According to r2SCAN+rVV10, Nb4PTe4 (Pbam) (without spin polarization) has a calculated Eg of 0.00 eV.
At the HSE06 level, NdGaTe2 (R-3m) (remark: 4f levels left out) shows a calculated Eg of 0.40 eV.